DFT results

compound & symmetry & method & E_f [eV per atom] & experimental value \\
\hline
LiMnAs & P4/nmm & r2SCAN meta-GGA & -0.71 & - \\
Cr2VO6 & Fdd2 & r2SCAN+U & -2.24 & - \\
Rb2NaCrF5 & P4/mmm & r2SCAN+U+rVV10 & -2.89 & - \\
LiCoPO4 (lithium cobalt(II) phosphate) & Pc & r2SCAN+U & -2.24 & - \\
ThNiRuB2 & C2/c & r2SCAN meta-GGA & -0.53 & - \\
NaLi2Bi & Fm-3m & r2SCAN+rVV10 & -0.61 & - \\
Pb2BiTe4 & R-3m & r2SCAN+rVV10 & -0.33 & - \\
Sb2O3 & F-43m & DFT (PBE) & -0.92 & Sb4O6 (phase not stated): formation enthalpy -344 kcal/mol (298 K) \\
La2LuScO6 & P21/c & DFT (PBE) & -3.48 & - \\
KTi3Cl6 & R-3 & r2SCAN+rVV10 & -1.78 & - \\
YbBe2 & Fd-3m & r2SCAN meta-GGA & 0.11 & - \\
MgHfO3 (magnesium hafnate) & R-3 & r2SCAN+rVV10 & -3.46 & - \\
RbAl2NbO6 & P-31m & r2SCAN+rVV10 & -2.89 & - \\
KBaTe4 & P4/nbm & r2SCAN meta-GGA & -1.04 & - \\
K3Si5B11 & Cm & r2SCAN+rVV10 & -0.02 & - \\
Ca3Ni7B2 & R-3m & DFT (PBE) & -0.34 & - \\
CsRb2NaBr4 & Pmm2 & r2SCAN+rVV10 & -1.91 & - \\
LuScO3 (lutetium scandium oxide) & R-3 & DFT (PBE) & -3.48 & - \\
CuNiF5 & C2/c & r2SCAN+U & -1.85 & - \\
CuMnO(PO4) & C2/c & r2SCAN meta-GGA & -1.90 & - \\
Sc3Ga & Pm-3m & DFT (PBE) & -0.32 & - \\
HfCo6Ge6 & P6/mmm & r2SCAN meta-GGA & -0.16 & - \\
SrRuGeF & P4/nmm & r2SCAN meta-GGA & -1.86 & - \\
Ba5Ga5Bi & P-6m2 & r2SCAN meta-GGA & -0.67 & - \\